Simulation summary

PBEsol ΔSCF on r²SCAN geometries predicts that Al at the Zr position complexed with the H interstitial (Al_{Zr}–Hᵢ) in monoclinic ZrO₂ (space group P2₁/c) (charge -2, atom: Zr with 1 H at 1.96 Å and 7 O at 2.10 to 2.34 Å, 2.0 Å from the defect) (remark: such values missed their lab check, which had only other elements) has a ΔEB(Zr 3d) relative to the perfect crystal of -0.70 eV.